orthorhombic ordered Cd0.2Zn0.8S0.4Se0.6 (Imm2, orthorhombic); Stillinger-Weber (force field); bulk modulus 72 GPa
CaAg2S2 (P-3m1), at 10 GPa; HSE03; onset of strong absorption (10 per μm) 3.722 eV; reflectance at 589 nm 22.56 %; refractive index at 589 nm 2.802; extinction coefficient at 589 nm 0.132; refractive index at 193 nm 2.468; extinction coefficient at 193 nm 1.774
Bi2AsSe2 (C2/m); PET-OMAD-S+D3(BJ) (machine-learned potential); volume 25.0 Å³/atom
hexagonal Mn3Ge (P6_3/mmc, hexagonal), at p = 16 GPa; GGA-PBEsol; net moment 0.98 μB/atom; vs experimental value: Mn3Ge (D0_22, I4/mmm) at ambient pressure: saturation moment per atom 0.23 μB (298 K, composition Mn3.4Ge)